Calculated properties

Compound & Space group & Method & Result \\
\hline
Pd5Pt2Cu & Immm & DFT (r2SCAN) & mean Bader basin volume (Pd) 14.6 Å³; mean Bader basin volume (Pt) 16.5 Å³; mean Bader basin volume (Cu) 11.1 Å³ \\
La2RhZn & P2/m & DFT (r2SCAN) & mean Bader basin volume (La) 23.5 Å³; mean Bader basin volume (Rh) 27.2 Å³; mean Bader basin volume (Zn) 26.2 Å³ \\
Ca3Co2O7 & Cmc21 & r2SCAN+U & mean Bader basin volume (Ca) 11.2 Å³; mean Bader basin volume (Co) 6.7 Å³; mean Bader basin volume (O) 11.9 Å³ \\
TiV4Al5 & P4/mmm & DFT (r2SCAN) & mean Bader basin volume (Ti) 12.6 Å³; mean Bader basin volume (V) 13.7 Å³; mean Bader basin volume (Al) 16.0 Å³ \\
NiGeSe & P2_1/c & DFT (r2SCAN) & mean Bader basin volume (Ni) 12.3 Å³; mean Bader basin volume (Ge) 16.5 Å³; mean Bader basin volume (Se) 21.3 Å³ \\
Ca2MgCu3Sn4 & P-4m2 & DFT (r2SCAN) & mean Bader basin volume (Ca) 15.2 Å³; mean Bader basin volume (Mg) 6.8 Å³; mean Bader basin volume (Cu) 19.6 Å³; mean Bader basin volume (Sn) 31.1 Å³ \\
Hf3Pd4Sb4 & I-42m & DFT (r2SCAN) & mean Bader basin volume (Hf) 15.0 Å³; mean Bader basin volume (Pd) 22.5 Å³; mean Bader basin volume (Sb) 28.5 Å³ \\
Ba2Mg3AgSn4 & P-4m2 & DFT (r2SCAN) & mean Bader basin volume (Ba) 29.8 Å³; mean Bader basin volume (Mg) 8.5 Å³; mean Bader basin volume (Ag) 26.4 Å³; mean Bader basin volume (Sn) 43.7 Å³ \\
Mg4Pd3Au2 & C2/m & DFT (r2SCAN) & mean Bader basin volume (Mg) 5.6 Å³; mean Bader basin volume (Pd) 23.4 Å³; mean Bader basin volume (Au) 27.2 Å³ \\
ScIr5Ga4 & P4/mmm & DFT (r2SCAN) & mean Bader basin volume (Sc) 9.8 Å³; mean Bader basin volume (Ir) 19.1 Å³; mean Bader basin volume (Ga) 9.8 Å³ \\
NiAsSe & P2_13 & DFT (r2SCAN) & mean Bader basin volume (Ni) 11.5 Å³; mean Bader basin volume (As) 18.1 Å³; mean Bader basin volume (Se) 20.3 Å³ \\
AcCu2Al & R-3m & DFT (r2SCAN) & mean Bader basin volume (Ac) 28.7 Å³; mean Bader basin volume (Cu) 20.9 Å³; mean Bader basin volume (Al) 14.2 Å³ \\
Ba2PtBiN & P4/mmm & r2SCAN+rVV10 & mean Bader basin volume (Ba) 26.9 Å³; mean Bader basin volume (Pt) 27.9 Å³; mean Bader basin volume (Bi) 44.3 Å³; mean Bader basin volume (N) 13.7 Å³ \\
Ba2Tb2Co4O11 & P2 & r2SCAN+U & mean Bader basin volume (Ba) 20.9 Å³; mean Bader basin volume (Tb) 13.3 Å³; mean Bader basin volume (Co) 8.1 Å³; mean Bader basin volume (O) 11.6 Å³ \\
VFeIrPt & Pmmm & DFT (r2SCAN) & mean Bader basin volume (V) 9.2 Å³; mean Bader basin volume (Fe) 10.2 Å³; mean Bader basin volume (Ir) 17.8 Å³; mean Bader basin volume (Pt) 17.8 Å³ \\
TaNb4B6 & Cmmm & DFT (r2SCAN) & mean Bader basin volume (Ta) 11.5 Å³; mean Bader basin volume (Nb) 12.9 Å³; mean Bader basin volume (B) 9.2 Å³ \\
cubic perovskite CsHgF3 & Pm-3m & DFT (r2SCAN) & mean Bader basin volume (Cs) 33.6 Å³; mean Bader basin volume (Hg) 17.5 Å³; mean Bader basin volume (F) 15.1 Å³ \\
Sc2I3 & C2/m & r2SCAN+rVV10 & mean Bader basin volume (Sc) 17.4 Å³; mean Bader basin volume (I) 45.5 Å³ \\
TlMgTeI & P3m1 & r2SCAN+rVV10 & mean Bader basin volume (Tl) 32.9 Å³; mean Bader basin volume (Mg) 7.7 Å³; mean Bader basin volume (Te) 54.4 Å³; mean Bader basin volume (I) 53.1 Å³ \\
Pd8Zn2In & Immm & DFT (r2SCAN) & mean Bader basin volume (Pd) 16.7 Å³; mean Bader basin volume (Zn) 11.0 Å³; mean Bader basin volume (In) 14.3 Å³ \\
Rb2KAlP2 & Ibam & r2SCAN+rVV10 & mean Bader basin volume (Rb) 31.4 Å³; mean Bader basin volume (K) 21.1 Å³; mean Bader basin volume (Al) 7.1 Å³; mean Bader basin volume (P) 43.6 Å³ \\
MnInF3 & Pm-3m & r2SCAN+U & mean Bader basin volume (Mn) 9.6 Å³; mean Bader basin volume (In) 24.9 Å³; mean Bader basin volume (F) 13.9 Å³ \\
Fr4ZnAs2 & R-3m & r2SCAN+rVV10 & mean Bader basin volume (Fr) 47.3 Å³; mean Bader basin volume (Zn) 24.4 Å³; mean Bader basin volume (As) 48.8 Å³ \\
BaThI6 & Cc & r2SCAN+rVV10 & mean Bader basin volume (Ba) 30.1 Å³; mean Bader basin volume (Th) 23.0 Å³; mean Bader basin volume (I) 53.0 Å³ \\
Sc6Cu2In & Immm & DFT (r2SCAN) & mean Bader basin volume (Sc) 16.0 Å³; mean Bader basin volume (Cu) 27.0 Å³; mean Bader basin volume (In) 41.2 Å³ \\
Ca4AsP2 & I-42d & DFT (r2SCAN) & mean Bader basin volume (Ca) 14.2 Å³; mean Bader basin volume (As) 38.5 Å³; mean Bader basin volume (P) 36.9 Å³ \\
Y2RhCu & P4/mmm & DFT (r2SCAN) & mean Bader basin volume (Y) 15.5 Å³; mean Bader basin volume (Rh) 27.6 Å³; mean Bader basin volume (Cu) 22.6 Å³ \\
Fr4CuSb2Cl12 & C2/m & r2SCAN+rVV10 & mean Bader basin volume (Fr) 40.3 Å³; mean Bader basin volume (Cu) 11.3 Å³; mean Bader basin volume (Sb) 18.0 Å³; mean Bader basin volume (Cl) 30.7 Å³ \\
LiGaAs2O7 & C2 & DFT (r2SCAN) & mean Bader basin volume (Li) 3.4 Å³; mean Bader basin volume (Ga) 6.8 Å³; mean Bader basin volume (As) 7.3 Å³; mean Bader basin volume (O) 14.2 Å³ \\
kamchatkite KCu3O(SO4)2Cl & Pnma & r2SCAN+U & mean Bader basin volume (K) 20.7 Å³; mean Bader basin volume (Cu) 9.5 Å³; mean Bader basin volume (S) 3.5 Å³; mean Bader basin volume (Cl) 31.6 Å³; mean Bader basin volume (O) 14.4 Å³ \\
K4CuAgAs2 & C2/m & r2SCAN+rVV10 & mean Bader basin volume (K) 22.6 Å³; mean Bader basin volume (Cu) 24.2 Å³; mean Bader basin volume (Ag) 30.4 Å³; mean Bader basin volume (As) 39.5 Å³ \\
SmRh3C & Pm-3m & DFT (r2SCAN) & mean Bader basin volume (Sm) 15.6 Å³; mean Bader basin volume (Rh) 16.5 Å³; mean Bader basin volume (C) 7.9 Å³ \\